Computed values

Rh$_{2}$IrInB (rhodium iridium indium boride) [#123]
functional: DFT (r2SCAN)
free-carrier plasma frequency: 3.55 eV
RMS Fermi velocity: 3.32 ×10⁵ m/s
ρλ: 13.5 ×10⁻¹⁶ Ω m²
min. plasma freq.: 3.44 eV
largest principal value of ω$_{p}$: 3.77 eV
figure of merit ρλ along the optimal transport axis: 12.6 ×10⁻¹⁶ Ω m²

UPt$_{2}$Si$_{2}$ (uranium platinum silicide) [#12]
functional: DFT (r2SCAN)
free-carrier plasma frequency: 2.57 eV
RMS Fermi velocity: 3.03 ×10⁵ m/s
ρλ: 25.0 ×10⁻¹⁶ Ω m²
min. plasma freq.: 1.96 eV
largest principal value of ω$_{p}$: 3.16 eV
figure of merit ρλ along the optimal transport axis: 17.4 ×10⁻¹⁶ Ω m²